Calculated properties

We ran r²SCAN+rVV10 on hexagonal Zr(0001) on a hexagonal CdS(0001)A substrate (remark: this method failed a lab check: work of separation) and found that its ideal work of separation (W$_{sep}$) is 2.75 J/m².
When hexagonal Co(0001) on a rhombohedral YOF(0001) substrate is calculated with r²SCAN+rVV10 (remark: this method failed a lab check: work of separation), the ideal work of separation (W$_{sep}$) is 0.519 J/m².